Q: What does GFN1-xTB (tight binding) give for ordered Ga₀.₅Al₀.₅As₀.₂₅P₀.₇₅ (Fmm2, no. 42)?
A: The energy of mixing from GaAlP2 and GaAlAs2 in the P-4m2 structure is -20.66 meV/atom.